| formula | space group | case | theory | result |
|---|---|---|---|---|
| Ba4PtSb2 | I-42d | - | r2SCAN+rVV10 | ρ 6.20 g/cm^3; cohesive energy 4.07 eV/atom |
| Lu₃Se₄ | C2/m | - | r2SCAN+rVV10 | magnetic moment per atom 0.00 Bohr magnetons per atom |
| As2Te2Se | R-3m | carriers: electrons | PBEsol, with the gap widened to HSE06's | electronic part of the relative permittivity after widening the bandgap to that of HSE06 32.3; static dielectric constant with the band gap corrected to the HSE06 value 123.1 |
| NdLuSc₂O₆ | Pmc2₁ | - | Slack's formula on r2SCAN's elastic constants | lattice thermal conductivity at room temperature from the Slack model 7.3 W m-1 K-1 |
| Os₄AlSi₃ | R3 | (10-10) facet | r2SCAN | E_surf 2.67 J m-2 |
| lithium indium selenide (LiInSe₂) | Fd-3m | - | r2SCAN+rVV10 | cell volume per atom 21.3 Å³ per atom |
| Rb₂Sn₂O₃ | I2₁3 | carriers: holes | a model fitted to full electron-phonon transport (PBEsol, on bands fitted to HSE06's) | highest direction-averaged hole power factor (PF), modeled by a fit to full matrix elements 3.2 μW/(cm K²) |
| Se₂S | P2₁/c | temperature: 900, bands: hse06, carriers: electrons, doping: 19 | perturbation theory (r2SCAN) | ε∞ (AMSET input) 5.9 |
| MnVF₄ | Pnma | temperature: 300 | Boltzmann equation in PET-OMat, on a structure that the potential relaxed and DFT didn't | wave-like tunneling fraction of κL at room temperature from the Boltzmann transport equation with a machine learning potential 8.00 %; four-phonon scattering fraction for heat-carrying phonons at room temperature (BTE, MLIP) 11.0 %; MFP below which phonons contribute 50% of κ_lat at room temperature (ML potential, BTE) 16.5 nm; lattice thermal conductivity along the a axis at room temperature from the Boltzmann transport equation with a machine learning interatomic potential 3.79 W m-1 K-1; MLIP-based phonon thermal conductivity in the b direction at room temperature from Boltzmann transport theory 3.87 W m-1 K-1; κph ∥ c (300 K, BTE, ML potential) 11.48 W m-1 K-1 |
| Mo₂MnFeB₃ | Cmcm | - | r2SCAN | K0 254 GPa |
| SrThAsP | I4₁md | - | r2SCAN+rVV10 | calculated lowest direct bandgap 0.44 eV |
| Zn₂Be₁₁S₁₂ | I-4m2 | - | HSE06 | calculated E_gap 1.26 eV |